Computed values

Calculations on Ni<sub>i</sub> in titanium aluminum carbide Ti<sub>2</sub>AlC (P6<sub>3</sub>/mmc, No. 194) with r2SCAN meta-GGA (remark: not checked against measurements) yield an E<sub>sol</sub>(Ni) vs. bulk Ni of -0.03 eV.

Calculations on K<sub>Nb</sub> in niobium nitride Nb<sub>4</sub>N<sub>3</sub> (I4/mmm, No. 139) (most favorable crystallographically distinct site, rich conditions limited only by the pure elements or spontaneous vacancies, no other intermetallics or compounds included) with optB86b-vdW on r²SCAN geometries (remark: not checked against measurements) yield a K impurity formation energy in the Nb-rich limit, referenced to bulk K of 4.07 eV and a K impurity formation energy in the N-rich limit, referenced to bulk K of 2.06 eV.

With r2SCAN meta-GGA, we obtain for F bound to the Nb vacancy in NbB<sub>2</sub> (niobium diboride) (P6/mmm, No. 191) (1 B around F, host B atoms off their lattice positions, vacancy creation counted, references F<sub>2</sub> gas and pure Nb) (remark: not checked against measurements; the real crystal is probably full of vacancies, unlike this ideal one) a solution energy without ZPE correction of 1.26 eV and a heat of solution with zero-point correction of 1.32 eV.

Calculations on Os<sub>Al</sub> in Al (aluminum) (Fm-3m, No. 225) with RPBE on r²SCAN geometries (remark: not checked against measurements) yield an E<sub>sol</sub>(Os) vs. bulk Os of -1.04 eV.

Calculations on one Ne atom in Ga<sub>2</sub>O<sub>3</sub> in the amorphous state (min.-energy site, 1 cell, d(center–nearest atom) = 2.41 Å in pristine glass, min. contact d(Ne···O) = 2.54 Å) with r²SCAN on r²SCAN+rVV10 geometries (remark: not checked against measurements; a learned potential made the glass) yield a solution energy (relative to the free gas, negative if bound) of 0.26 eV.

With r2SCAN meta-GGA, we obtain for W<sub>Al</sub> in RhAl (rhodium aluminide) (Pm-3m, No. 221) (remark: not checked against measurements) a dissolution energy of W with elemental bulk W and Al as reference states of 3.97 eV.

With r²SCAN+rVV10 on rescaled r²SCAN geometries, we obtain for B bound to the C vacancy in HfC (hafnium carbide) (Fm-3m, No. 225) (6-fold Hf-coordinated B, relative to the defect-free host, chemical potentials of α-rhombohedral B and pure C) (remark: not checked against measurements) a solution energy without ZPE correction of 1.48 eV.

With PBEsol on r²SCAN geometries, we obtain for Cu<sub>Ti</sub> in TiSi (titanium monosilicide) (Pnma, No. 62) (chemical-potential range limited by precipitation of the pure elements or by vacancies forming spontaneously, without other compounds as competing phases) (remark: not checked against measurements) a Cu impurity formation energy in the Ti-rich limit, referenced to bulk Cu of 2.97 eV and a Cu impurity formation energy in the Si-rich limit, referenced to bulk Cu of 1.26 eV.

Calculations on an extra Sb atom in amorphous AlN (charge +3, Fermi level at mid-gap, mean over cells' lowest sites) with r²SCAN+rVV10 on r²SCAN geometries (remark: not checked against measurements; a learned potential made the glass) yield an E<sub>sol</sub> vs. bulk Sb of 4.67 eV and an insertion energy relative to an isolated Sb atom of 1.88 eV.

Calculations on Sn on Hf's site in HfB2 (P6/mmm) with RPBE on r²SCAN geometries (remark: not checked against measurements; may not be converged with the cell's size) yield a dissolution energy of Sn with elemental bulk Sn and Hf as reference states of 6.87 eV.

With r2SCAN meta-GGA, we obtain for an extra W atom in amorphous SiOₓ with x = 1.5 (q = +2, midgap Fermi level, mean over the most stable site in each supercell) (remark: not checked against measurements; the glass is a bond-switching model; the glass settled further in some cells) an E<sub>sol</sub> vs. bulk W of 6.93 eV and an insertion energy relative to an isolated W atom of -1.00 eV.

Calculations on amorphous Y<sub>2</sub>O<sub>3</sub> with one added Mo atom (q = +5, midgap Fermi level, mean over the most stable site in each supercell) with r2SCAN meta-GGA (remark: not checked against measurements; a learned potential made the glass; the glass settled further in some cells) yield an E<sub>sol</sub> vs. bulk Mo of 1.63 eV and an insertion energy relative to an isolated Mo atom of -3.99 eV.

Calculations on In<sub>Ta</sub> in TaSi<sub>2</sub> (tantalum disilicide) (P6<sub>2</sub>22, No. 180) with RPBE on r²SCAN geometries (remark: not checked against measurements) yield a dissolution energy of In with elemental bulk In and Ta as reference states of 4.83 eV.

Calculations on Ir<sub>N</sub> in MoN (molybdenum mononitride) (Pnma, No. 62) with PBEsol on r²SCAN geometries (remark: not checked against measurements; the perfect host can distort, which makes this less sure) yield a solution energy of Ir relative to bulk Ir and N<sub>2</sub> of 6.79 eV.

Calculations on Ti<sub>Ir</sub> in IrO<sub>2</sub> (iridium oxide) (P4<sub>2</sub>/mnm, No. 136) with r2SCAN meta-GGA (remark: not checked against measurements) yield a dissolution energy of Ti with elemental bulk Ti and Ir as reference states of -6.68 eV.

Calculations on Ag<sub>i</sub> in Ni<sub>3</sub>Si (trinickel silicide) (Pm-3m, No. 221) with r2SCAN meta-GGA (remark: not checked against measurements; it pushes an atom of Ni off its site) yield an E<sub>sol</sub>(Ag) vs. bulk Ag of 5.29 eV.